* Fm-3m HgF2(100) grown on Cmc21 Ca3Ti2O7(100): r2SCAN+rVV10 with HSE06 band edges valence offset (film less substrate) 0.324 eV, conduction offset (film less substrate) -1.22 eV
* R-3c Ti2O3(0001)/P4bm Ba2TiSi2O8(100): r2SCAN+rVV10 with HSE06 band edges (remark: this method failed a lab check: a barrier's change between two metals on one substrate) electron barrier 1.51 eV, hole barrier 4.35 eV
* TcFeAl [I4mm]: DFT-r2SCAN formation energy -0.24 eV/atom
* Fm-3m Ag(100) on P63/mmc Lu(10-10), fit 4: r2SCAN+rVV10 work of separation 2.62 J/m², shortest distance across 2.79 Å, contact potential 0.689 eV
* P42/mnm GeO2(100) grown on Fm-3m NaCl(100): r2SCAN+rVV10 with HSE06 band edges valence offset (film less substrate) -1.97 eV, conduction offset (film less substrate) -4.90 eV
* RuAl(110) contact to monolayer PdS2: r2SCAN+rVV10 with HSE06 band edges (remark: the sheet didn't stay whole; this method failed a lab check: a barrier's change between two contacts, against spectra) electron barrier 0.810 eV, hole barrier 1.43 eV
* In0.6875Al0.0625Ga0.25As/In0.5Al0.375Ga0.125As interface on InP(001): HSE06+SOC electron barrier from the first layer into the second 0.380 eV, hole barrier from the first layer into the second 0.217 eV, theoretical first layer's gap 0.578 eV, theoretical second layer's gap 1.18 eV
* P42/mnm ZnSb2O6(101) grown on R-3 MgPdF6(01-12): r2SCAN+rVV10 with HSE06 band edges valence offset (film less substrate) 1.45 eV, conduction offset (film less substrate) 0.0303 eV